Calculated properties

| Formula | Space group | Case | Method | Result |
|---|---|---|---|---|
| Ga2B2P3Sb | R3m | +3% biaxial strain in the (0001) plane | r2SCAN meta-GGA | calculated band gap Eg 0.45 eV |
| Pb7S5Se2 | R-3m | - | DFT-LDA | calculated smallest valence-to-conduction band gap at the same k-point 0.364 eV |